First-principles data

| Crystal | Space group | System | Method | Remark | EA [eV] | observed |
|---|---|---|---|---|---|---|
| Ge | P42/mnm, #136 | (110) slab, slab thickness 9.2 Å, H-passivated | DFT-r2SCAN | - | 3.54 | - |
| Cs2SnCl2I2 | I4/mmm, #139 | (100) slab, t_film = 5.5 Å | PBEsol+D3 | - | 2.48 | - |
| FrZnBi | - | (11-20) film, t ≈ 9 Å, outermost Bi atoms replaced with P | BEEF-vdW | - | 2.64 | - |
| fergusonite YTaO4 | C2/c, #15 | (110) slab, t_film = 9.5 Å | DFT-PBEsol | - | 1.52 | - |
| CdSe | P42/mnm, #136 | (001) slab, t_film = 8.6 Å | DFT (LDA) | - | 4.38 | CdSe (hexagonal, P63mc): electron affinity = 4.95 eV |
| Sc2InN3 | Pmmn, #59 | (010) slab, t_film = 9.1 Å | BEEF-vdW | - | 3.00 | - |
| Be3N2 | - | (10-10) film, t ≈ 7 Å, outermost Be atoms replaced with Zn | DFT-PBEsol | - | 2.71 | - |
| AgCuAl2Te4 | I-42m, #121 | (100) slab, t_film = 9.1 Å | DFT-PBEsol | - | 4.40 | - |
| MgSnGe2O6 | R3, #146 | sheet, number of layers: 1 | DFT-PBEsol | doubtful | 2.35 | - |
| Pb3Sn2S2Te3 | Cm, #8 | (010) slab, t_film = 4.4 Å | DFT-PBEsol | - | 3.47 | - |
| AgBSe2 | I-42d, #122 | (110) slab, t_film = 10.0 Å | DFT-PBEsol | - | 3.90 | - |
| NbSe2Cl2 | P-1, #2 | sheet, 2-layer slab | HSE06+D3 | - | 3.77 | - |
| Sc3InN4 | Pmmn | (001) surface, 12.7 Å film | DFT-r2SCAN | - | 4.29 | - |
| BaV2F6 | P-31m | (11-20) surface, 8.3 Å film | DFT-HSE06 | not the ground state | 1.81 | - |
| Cs4RuO4 | I4/m, #87 | (100) slab, t_film = 17.0 Å | DFT-r2SCAN | not the ground state | 0.87 | - |
| RaCd2As2 | P-3m1, #164 | (11-20) slab, t_film = 6.8 Å | DFT-PBEsol | - | 3.57 | - |